Computed values

rev-vdW-DF2 predicts that Co/Si-terminated CoSi₂(110) with adsorbed HMe-amd (HMe-amd: N,N'-dimethylacetamidine) has a ZPE change on adsorption of 0.07 eV, a net charge of the adsorbed species by Bader analysis of -1.22 e, a work function change upon adsorption at one adsorbate per 1.21 nm² of -0.96 eV and a highest-frequency harmonic mode of the adsorbate of 3242 cm⁻¹.
rev-vdW-DF2 predicts that atomic F adsorbed on Al/Ru-terminated RuAl(110) has a ZPE change on adsorption of 0.04 eV, a net charge of the adsorbed species by Bader analysis of -0.92 e, a work function change upon adsorption at one adsorbate per 1.01 nm² of 0.07 eV and a highest-frequency harmonic mode of the adsorbate of 335 cm⁻¹.